{"formula": "orthorhombic ordered Sr0.5Ca0.5H2", "sg": "Pmc21, #26", "case": "(010) surface, thickness t = 13.9 Å", "xc": "BLYP+D3(BJ)", "CBM depth below vacuum [eV]": 0.45}
{"formula": "C", "sg": "Ia-3", "case": "(001) surface, 4.5 Å film, hydrogen-capped", "xc": "r²SCAN", "CBM depth below vacuum [eV]": 0.74}
{"formula": "GaPO4", "sg": "I-4", "case": "(100) surface, 9.9 Å film", "xc": "SCAN", "CBM depth below vacuum [eV]": 5.17}
{"formula": "BiOBr (bismuth oxide bromide)", "case": "substitutional Sn on the Bi site in a sheet, 1/8 substitution", "xc": "GGA-PBEsol", "remark": "doubtful", "CBM depth below vacuum [eV]": 5.85}
{"formula": "trigonal HfPt2S6", "sg": "P-31m, #162", "case": "two-dimensional crystal, 1 monolayer", "xc": "SCAN", "CBM depth below vacuum [eV]": 4.59}
{"formula": "orthorhombic GaAl2P3", "sg": "Imm2, #44", "case": "(010) surface, thickness t = 17.4 Å", "xc": "LDA", "CBM depth below vacuum [eV]": 4.53}
{"formula": "alpha-quartz germania", "case": "(0001) surface, thickness t = 9.5 Å", "xc": "r2SCAN+D3(BJ)", "CBM depth below vacuum [eV]": 4.68}
{"formula": "trigonal ordered Sn0.25Si0.75C", "sg": "P3m1, #156", "case": "(11-20) surface, thickness t = 8.0 Å", "xc": "r²SCAN", "CBM depth below vacuum [eV]": 4.46}